Calculated properties

## I2O2Sr2Zn in #139, sheet, 2 layers thick
HSE06+D3 results
ionization energy: 6.2 eV

## BiNSr2Zn (010) surface in #11, slab thickness = 6.3 Å
HSE06 results
remark: doubtful
ionization energy: 3.9 eV

## BaCaCdAs2 in Cmc21, (100) surface, 6.6 Å film
LDA results
ionization energy: 4.0 eV

## MgCdHg3Te5 in Imm2, (010) surface, 6.9 Å film
AM05 results
ionization energy: 4.9 eV

## CdMg2S2Se (100) surface in #36, slab thickness = 12.3 Å
LDA results
ionization energy: 6.2 eV

## Ge2Sb2SeTe4 (010) surface in #8, slab thickness = 11.8 Å
PBEsol results
ionization energy: 4.6 eV

## AsCdGeP (010) surface in #9, slab thickness = 16.5 Å
N12 results
ionization energy: 4.9 eV

## RaSb2O6 in P-31m, (11-20) surface, 8.0 Å film
HSE06 results
ionization energy: 8.0 eV

## Ge2O6Zr (10-10) surface in #162, slab thickness = 12.7 Å
PBEsol results
ionization energy: 7.1 eV

## Cd2HgTe3, (100) film, ~14 Å thick ({11-20} of the parent hexagonal lattice)
HLE16 results
ionization energy: 6.6 eV

## LaNiO3 (010) surface in #15, slab thickness = 5.4 Å
HSE06 results
ionization energy: 6.7 eV

## MoO4Sr (100) surface in #63, slab thickness = 11.4 Å
HSE06 results
ionization energy: 8.5 eV

## Sr2AsI in R-3m, (11-20) surface, 13.7 Å film
PBEsol results
ionization energy: 3.5 eV

## In2S3, sheet
PBEsol results
ionization energy: 6.8 eV

## AgCl6CsTe (11-20) surface in #149, slab thickness = 10.4 Å
r2SCAN results
ionization energy: 6.4 eV

## BiCuSnTe3 (110) surface in #11, slab thickness = 7.7 Å
r2SCAN results
ionization energy: 4.8 eV

## TlO4Br in Pnma, (001) surface, 7.6 Å film
r2SCAN results
ionization energy: 7.9 eV

## In2Ga2BAs5 in R3m, (11-20) surface, 8.0 Å film
PBEsol results
ionization energy: 4.9 eV

## Bi2F8Fe (110) surface in #12, slab thickness = 11.5 Å
BEEF-vdW results
ionization energy: 4.7 eV

## AlAsInSb (100) surface in #31, slab thickness = 19.5 Å
rSCAN results
ionization energy: 5.1 eV

## Br6CrMgRb, (11-20) film, with a thickness of about 10 Å
HSE06 results
ionization energy: 7.4 eV

## BaIn2Te4 (101) surface in #125, slab thickness = 13.6 Å
r²SCAN+D4 results
ionization energy: 5.4 eV

## CuMoO4-III in P-1, (010) surface, 4.8 Å film
PBEsol results
remark: not the ground state; doubtful
ionization energy: 6.4 eV

## Pb7S3Se4 (110) surface in #12, slab thickness = 8.3 Å
LDA results
ionization energy: 5.0 eV